Simulation summary

reaction MoHCp(CO)3* → MoH(cyclo[CCHCHCHCH])(CO)3* + H* on Mo(110) precovered with 11.4 H per nm², 1.75 nm² cell by RPBE//rev-vdW-DF2 (remark: the barrier may be far too high, as the path may not begin at the reactant's lowest pose; it binds differently on the clean surface) → TS energy shift, covered minus clean surface, gas-referenced 0.94 eV
N<sub>2</sub>H<sub>4</sub>* → NH<sub>2</sub>NH* + H* on Ru(10-15) precovered with 5.9 C<sub>2</sub>H<sub>5</sub>/nm², 1.35 nm² cell by RPBE//rev-vdW-DF2 (remark: the layer has a lower arrangement that the search missed; the barrier may be too high, as the path starts above the reactants' lowest state; the search may have missed a lower arrangement of the layer) → TS energy shift, covered minus clean surface, gas-referenced 1.75 eV
reaction Rh(C2H4)2(acac)* → Rh(C2H4)2* + acac* on Rh(211) precovered with 11.2 B per nm², 1.78 nm² cell, acac: acetylacetonate by optB88-vdW//rev-vdW-DF2 (remark: the same calculation in rev-vdW-DF2 missed its lab check on clean surfaces' barriers; it binds differently on the clean surface) → TS energy shift, covered minus clean surface, gas-referenced 0.02 eV